At the DD-r2SCAN level, a Te_O center in m-hafnium dioxide (O site with 3 Hf ligands, mean bond length 2.08 Å, net spin moment 0 μB when the charge is 0 and 1 μB when it is -1) (remark: from an extrapolated curve; such barriers missed their lab check, and real ones can be far lower) shows a classical electron trapping barrier from configuration-coordinate potential energy curves, defect charge 0 before capture of 0.00 eV and a Marcus electron-capture barrier, q = 0 of 0.01 eV.

According to HSE06, Sn on Si's site next to a vacancy of O in α-quartz SiO2 (P3221) (net spin 1 μB at charge -1 and 0 μB at charge -2) (remark: the same atoms are lower as another defect; such barriers missed their lab check, and real ones can be far lower) has a classical electron trapping barrier from configuration-coordinate potential energy curves, defect charge -1 before capture of 0.07 eV and a Marcus electron-capture barrier, q = -1 of 0.06 eV.

According to HISS, a Nb_Si center in 4H-silicon carbide (at the k site of Si, total magnetic moment 0 μ_B for q = +1 and 1 μ_B for q = 0) (remark: from an extrapolated curve; such barriers missed their lab check, and real ones can be far lower) has a classical electron trapping barrier from configuration-coordinate potential energy curves, defect charge +1 before capture of 0.75 eV.

At the HISS level, v_N–v_Si in β-silicon nitride (N site with 3 Si ligands, mean bond length 1.73 Å, net spin moment 2 μB when the charge is +1 and 1 μB when it is 0) (remark: the carrier changes its orbital on the way; from an extrapolated curve; such barriers missed their lab check, and real ones can be far lower) shows a classical h⁺ capture barrier (CCD curve crossing, q_initial = 0) of 0.06 eV.